Ag2Tl2GeTe4(010) surface (Fmm2, no. 42) / r²SCAN+rVV10 / IP 4.55 eV
InAl3N4 (Cm), (010) surface / r²SCAN / IP 5.59 eV
NdNa3Br6(0001) surface (R-3, no. 148) / r²SCAN+rVV10 (remark: 4f levels left out) / IP 6.44 eV
CuSiON(131) surface (Cmce, no. 64) / r²SCAN / IP 5.33 eV
chalcopyrite GaAgS2(110) surface / r²SCAN+rVV10 / IP 6.27 eV
BiSbTe3(001) surface (P2/m, no. 10) / r²SCAN+rVV10 / IP 5.38 eV
Ta2Ni3Se8 (Pbam), (110) surface, no spin / r²SCAN / IP 5.28 eV
Bi2Ca3(01-11) surface (P-3m1, no. 164) / r²SCAN+rVV10 / IP 3.24 eV
ordered ZnTe0.5S0.5(102) surface (I-42d, no. 122) / r²SCAN / IP 5.77 eV
GaSi3C3N(010) surface (Pm, no. 6) / r²SCAN / IP 5.02 eV
SiAs2Te4(0001) surface (R-3m, no. 166) / r²SCAN+rVV10 / IP 4.54 eV
ZnCd2Se3(010) surface (Cc, no. 9) / r²SCAN+rVV10 / IP 5.99 eV
MgZn2As2 (P-3m1), (10-11) surface / r²SCAN+rVV10 / IP 4.28 eV
BiIn2As(110) surface (I-42d, no. 122) / r²SCAN+rVV10 / IP 4.67 eV
Ag2GeS3(100) surface (Cmc21, no. 36) / r²SCAN+rVV10 / IP 5.93 eV
ZnGa2S4 (P-3m1), (0001) surface / r²SCAN+rVV10 / IP 4.85 eV
UBa2As3(10-1) surface (C2/m, no. 12) / r²SCAN / IP 3.67 eV
CuRb5O2S(100) surface (P4/mmm, no. 123) / r²SCAN+rVV10 / IP 1.98 eV
Mg3V2O8 (R-3m), (02-21) surface / r²SCAN / IP 7.75 eV
CdSr2SbP(130) surface (Cmc21, no. 36) / r²SCAN+rVV10 / IP 3.62 eV
Rb2PdP2 (Cmcm), (010) surface / r²SCAN / IP 1.60 eV
GaLaTe2(011) surface (P21/m, no. 11) / r²SCAN / IP 4.79 eV
Ni5Cs6F16(010) surface (Cmce, no. 64) / r²SCAN / IP 4.50 eV
SrWN3 (P21/c), (010) surface / r²SCAN+rVV10 / IP 3.99 eV